DFT results

MgCd2ZnTe2S2 in Cmm2
functional: DFT (r2SCAN)
ΔH_mix relative to MgCd2ZnTe4 (P-42m) and MgCd2ZnS4 (P-42m): 48.11 meV atom⁻¹